DFT results

PBEsol gives Zr [P6₃/mmc] (pure shear stress on the (0001) plane in the [11̄00] direction) (remark: not checked against measurements) an engineering shear strain γ at the ideal shear strength of 16.1 %.
PBEsol gives IrO2 [P42/mnm] (rutile-type structure, in shear on (010) along [001], other stresses relaxed) (remark: not checked against measurements; another distortion may set in much earlier) an engineering shear strain γ at the ideal shear strength of 38.5 %.
r2SCAN gives Ti₂N [P4₂/mnm] (anti-rutile-type structure, in shear on (010) along [001], other stresses relaxed) (remark: not checked against measurements) an engineering shear strain γ at the ideal shear strength of 17.5 %.
r2SCAN predicts that RuSi [Pm3̄m] (pure shear stress on the (112) plane in the [111̄] direction) (remark: not checked against measurements; in r2SCAN an instability sets in before the peak) has an engineering shear strain γ at the ideal shear strength of 24.5 %.
PBEsol predicts that AlAs [F4̄3m] (pure shear stress on the (001) plane in the [100] direction) (remark: not checked against measurements) has an engineering shear strain γ at the ideal shear strength of 28 %.
RPBE gives BeO [P63mc] (wurtzite structure, in shear on (0001) along [2-1-10], other stresses relaxed) (remark: not checked against measurements) an engineering shear strain γ at the ideal shear strength of 31.5 %.
RPBE predicts that MgF₂ [P4₂/mnm] (rutile structure, shear on the (001) plane in the [010] direction, remaining stresses relaxed to zero) (remark: not checked against measurements) has an engineering shear strain γ at the ideal shear strength of 29.8 %.
PBEsol predicts that BP [F4̄3m] (pure shear stress on the (111) plane in the [1̄1̄2] direction) (remark: not checked against measurements) has an engineering shear strain γ at the ideal shear strength of 25.6 %.
PBEsol predicts that Al₂Pt [Fm3̄m] (fluorite structure, (110)[11̄0] shear, other stress components relaxed) (remark: not checked against measurements; in r2SCAN an instability sets in before the peak; the crystal gives way abruptly) has an engineering shear strain γ at the ideal shear strength of 42.9 %.
RPBE gives ZnTe [F4̄3m] (pure shear stress on the (111) plane in the [112̄] direction) (remark: not checked against measurements; another distortion may set in much earlier) an engineering shear strain γ at the ideal shear strength of 50.7 %.
PBEsol predicts that CdTe [F4̄3m] (pure shear stress on the (111) plane in the [1̄1̄2] direction) (remark: not checked against measurements; in r2SCAN an instability sets in before the peak) has an engineering shear strain γ at the ideal shear strength of 38.5 %.
RPBE gives SnAu [P6₃/mmc] (NiAs-type, (101̄0)[1̄21̄0] shear, other stress components relaxed) (remark: not checked against measurements; the structure may change to another form before the highest stress; in r2SCAN an instability sets in before the peak) an engineering shear strain γ at the ideal shear strength of 32.6 %.